DFT-r2SCAN run on K2Na2MgZn3P4 (Fmm2), +3% uniaxial strain along [100], other dimensions held (remark: without LO-TO splitting) finished: top zone-centre optical mode = 340 1/cm
PET-OMat-S (machine-learned potential) run on orthorhombic Sr2Mg2HfScPt4 (C222) (remark: without LO-TO splitting) finished: top zone-centre optical mode = 300 1/cm